Computed values

| crystal | symmetry | system | functional | remark | result |
|---|---|---|---|---|---|
| Mg2Zn3STe4 | R3m | +1.5% biaxial strain in the (11-20) plane | PBEsol | doubtful | mean clamped-ion dielectric constant 7.350; static refractive index n(0) averaged over directions 2.711 |
| NaGaP2Se3S3 | P1, No. 1 | - | mTASK | doubtful | m_h* (harmonic average over directions) 1.472 mₑ |
| Cd4HgSe2Te3 | Imm2, No. 44 | - | HSE06 | - | calculated density 6.051 g/cm3; average nearest-neighbor distance 2.757 Å; lattice constant a 4.532 Å; length of lattice vector b 4.533 Å; c 31.82 Å; mean distance between the mercury site and the 4 closest atoms 2.825 Å |
| TiCuPt | P6_3/mmc, No. 194 | - | PET-OMAD-S (machine-learned potential) | - | V/N 14.4 Å³ per atom |
| Sc2Ir | I4/mmm, No. 139 | - | PBEsol | without LO-TO splitting | highest Γ-point phonon frequency 271 cm-1 |
| Ca3W2N6 | I4/mmm, No. 139 | -1.2% biaxial strain in the (001) plane | MS2 | - | density of states within about 0.4 eV of the Fermi energy 0.093 states/eV per atom |
| MgBiAsO4 | Cm | - | r2SCAN | doubtful | m_h* (harmonic average over directions) 3.418 mₑ |
| RhCu2Al | I4/mmm, No. 139 | - | r²SCAN+rVV10 | - | V/N 12.5 Å³ per atom |